DFT results

crystal & symmetry & case & method & result \\
\hline
Ti4Ni2O & Fd-3m & O 1s core level, reference: IrO2, in space group 136 & r2SCAN meta-GGA & Fermi-referenced E_B 531.99 eV; ΔBE 1.99 eV; initial-state BE shift 1.39 eV; final-state screening contribution to the chemical shift 0.60 eV \\
Hf2Pd & No. 227 & Hf 4f core level, reference: hafnium, in space group 194 & r2SCAN meta-GGA & Fermi-referenced E_B 14.55 eV; ΔBE 0.35 eV; initial-state BE shift 0.41 eV; final-state screening contribution to the chemical shift -0.06 eV \\
BaSSe2V & No. 38 & Ba 3d core level, reference: barium, in space group 229 & r2SCAN meta-GGA & Fermi-referenced E_B 780.20 eV; ΔBE -0.30 eV; initial-state BE shift -1.37 eV; final-state screening contribution to the chemical shift 1.08 eV \\
Hf3Te2 & No. 139 & Hf 4f core level, reference: hafnium, in space group 194 & r2SCAN meta-GGA & Fermi-referenced E_B 14.24 eV; ΔBE 0.04 eV; initial-state BE shift 0.09 eV; final-state screening contribution to the chemical shift -0.05 eV \\
A15 Mo3Pt & No. 223 & Mo 3d core level, reference: molybdenum, in space group 229 & r2SCAN meta-GGA & Fermi-referenced E_B 227.52 eV; ΔBE -0.38 eV; initial-state BE shift -0.14 eV; final-state screening contribution to the chemical shift -0.24 eV \\
Ag2NiO2 & No. 166 & O 1s core level & r2SCAN+U & Fermi-referenced E_B 527.97 eV \\
L12 Ni3Sn & No. 221 & Sn 3d core level, reference: white tin, in space group 141 & r2SCAN meta-GGA & Fermi-referenced E_B 484.77 eV; ΔBE -0.13 eV; initial-state BE shift -0.38 eV; final-state screening contribution to the chemical shift 0.25 eV \\
O2V(M1) & - & O 1s core level, reference: IrO2, in space group 136 & r2SCAN meta-GGA & Fermi-referenced E_B 528.88 eV; ΔBE -1.12 eV; initial-state BE shift -1.42 eV; final-state screening contribution to the chemical shift 0.30 eV \\
β1-AlCu3 & - & Al 2p core level, reference: aluminium, in space group 225 & r2SCAN meta-GGA & Fermi-referenced E_B 72.62 eV; ΔBE -0.08 eV; initial-state BE shift -0.41 eV; final-state screening contribution to the chemical shift 0.33 eV \\
Ge2Sc & No. 63 & Sc 2p core level, reference: scandium, in space group 194 & r2SCAN meta-GGA & Fermi-referenced E_B 398.40 eV; ΔBE 0.10 eV; initial-state BE shift -0.16 eV; final-state screening contribution to the chemical shift 0.26 eV \\
GdBe13 & Fm-3c & Be 1s core level, reference: beryllium, in space group 194 & r2SCAN meta-GGA & Fermi-referenced E_B 110.76 eV; ΔBE -1.04 eV; initial-state BE shift -0.97 eV; final-state screening contribution to the chemical shift -0.08 eV \\
Al7Mg6 & No. 166 & Al 2p core level, reference: aluminium, in space group 225 & r2SCAN meta-GGA & Fermi-referenced E_B 72.25 eV; ΔBE -0.45 eV; initial-state BE shift -0.30 eV; final-state screening contribution to the chemical shift -0.15 eV \\
PdPtSi2Sr & No. 119 & Si 2p core level, reference: silicon, in space group 227 & r2SCAN meta-GGA & Fermi-referenced E_B 99.05 eV; ΔBE 0.26 eV; initial-state BE shift 0.77 eV; final-state screening contribution to the chemical shift -0.50 eV \\
YPd2Sb & Fm-3m & Sb 3d core level, reference: antimony, in space group 166 & r2SCAN meta-GGA & Fermi-referenced E_B 528.18 eV; ΔBE -0.02 eV; initial-state BE shift -0.17 eV; final-state screening contribution to the chemical shift 0.15 eV \\
CrGeNb & No. 189 & Nb 3d core level, reference: niobium, in space group 229 & r2SCAN meta-GGA & Fermi-referenced E_B 203.32 eV; ΔBE 1.02 eV; initial-state BE shift 1.17 eV; final-state screening contribution to the chemical shift -0.15 eV \\
ordered Hg0.75Cd0.25Te & No. 215 & Hg 4f core level, reference: mercury, in space group 166 & r2SCAN meta-GGA & Fermi-referenced E_B 99.75 eV; ΔBE -0.15 eV; initial-state BE shift -0.38 eV; final-state screening contribution to the chemical shift 0.23 eV \\
L12 LaPd3 & No. 221 & La 3d5/2 core level & HSE06 hybrid DFT & Fermi-referenced E_B 828.05 eV \\
CoRu3 & No. 187 & Ru 3d core level, reference: ruthenium, in space group 194 & r2SCAN meta-GGA & Fermi-referenced E_B 279.96 eV; ΔBE -0.04 eV; initial-state BE shift -0.04 eV; final-state screening contribution to the chemical shift 0.00 eV \\
B7WY3 & No. 63 & W 4f7/2 core level & HSE06 hybrid DFT & Fermi-referenced E_B 30.98 eV \\
Nb3B2 & P4/mbm & B 1s core level & HSE06 hybrid DFT & Fermi-referenced E_B 187.18 eV \\
RhV & No. 65 & V 2p core level, reference: vanadium, in space group 229 & r2SCAN meta-GGA & Fermi-referenced E_B 512.79 eV; ΔBE 0.69 eV; initial-state BE shift 0.69 eV; final-state screening contribution to the chemical shift 0.00 eV \\
Ru2Zn3Sn2 & Pnma & Ru 3d core level, reference: ruthenium, in space group 194 & r2SCAN meta-GGA & Fermi-referenced E_B 279.01 eV; ΔBE -0.99 eV; initial-state BE shift -1.12 eV; final-state screening contribution to the chemical shift 0.13 eV \\
L10 IrMn & - & Ir 4f core level, reference: iridium, in space group 225 & r2SCAN meta-GGA & Fermi-referenced E_B 60.16 eV; ΔBE -0.64 eV; initial-state BE shift -0.69 eV; final-state screening contribution to the chemical shift 0.04 eV \\
PtIn2 & Fm-3m & Pt 4f core level, reference: platinum, in space group 225 & r2SCAN meta-GGA & Fermi-referenced E_B 71.77 eV; ΔBE 0.70 eV; initial-state BE shift -0.07 eV; final-state screening contribution to the chemical shift 0.77 eV \\